Calculated properties

Formula  Space group  System  Functional  Result
orthorhombic tin selenide  Pnma, No. 62  H in an interstitial position (H(i))  the study of a defect in HSE06 (with r²SCAN+rVV10's lattice and size correction)  defect's donor level by HSE06, below the conduction-band bottom 0.04 eV; defect's acceptor level by HSE06, above the valence-band top 1.00 eV; defect's deepest level by HSE06, from the nearer band edge 0.04 eV; formation energy of interstitial H⁺ at the valence-band top, from H2 gas, by HSE06 1.00 eV
ZrFe4P12  Im-3, No. 204  -  r²SCAN  shear modulus 135 GPa; Young's modulus 321 GPa